Simulation summary

| Formula | System | Method | Remark | Core-level Hf 4f7/2 binding-energy shift (relative to the substrate's own line) [eV] |
|---|---|---|---|---|
| hydroxylated monoclinic HfO2(001), with 7.6 bridging OH per nm² | Hf atom (in C11H24HfN3; bonded to 3 N and 5 C, and to O of the surface) of reacted HfCp(NMe2)3 (turned into C11H24HfN3 (with H from the slab, on Hf and O)), coverage 0.95 per nm² | HSE06 ΔSCF on r2SCAN+rVV10 geometries | its lab check passed, but had no case like this; other products may be lower; less sure for a transition metal in a compound | 0.44 |